First-principles data

KB₃C (space group #62) / DFT-HSE06 / calculated bandgap energy 1.63 eV
CsAuSb (space group #63) / HSEsol / calculated bandgap energy 1.26 eV